DFT results

| Compound | Symmetry | Case | Method | Remark | Result |
|---|---|---|---|---|---|
| Co3Fe | Pm-3m | - | PBE | - | C12 172.1 GPa; C44 131.2 GPa; maximum local spin moment 2.605 μB; Poisson's ratio νH in the Hill approximation 0.313; longitudinal sound velocity vl (polycrystalline) 6.060 km s⁻¹; vt (polycrystal) 3.162 km s⁻¹ |
| Sn2S3Se | Cm | -0.75% biaxial strain in the (100) plane | r2SCAN+D3(BJ) | - | strain energy 1.313 meV per atom; direction-averaged in-plane stress σip (positive for tension) -1.188 GPa |
| AlNbB4 | Pmmm | +1.2% biaxial strain in the (100) plane | PBE+SOC | - | density of states within about 0.2 eV of the Fermi energy 0.227 states/eV per atom |
| ordered Mg0.2Zn0.8O | C2/m | +0.75% uniaxial strain along [001] | r2SCAN+D4 | - | atomic volume 9.6 Å^3/atom |
| MoN | P63/mmc | - | MS2 | doubtful: it includes the strain energy of another functional's geometry | relative total energy (P63mc phase taken as zero) 16.84 meV per atom |
| CoPt2Cu | I-4m2 | - | PBEsol | - | total magnetic moment per atom 0.58 Bohr magnetons per atom |
| WMoS3Se | P3m1 | +2% biaxial strain in the (0001) plane | PBE+D3(BJ) | - | εzz (z normal to the (0001) plane) -0.674 % |
| In2PtLi | Fm-3m | - | PET-OMAD-S (machine-learned potential) | without LO-TO splitting | ω_max(Γ) 302 cm^-1 |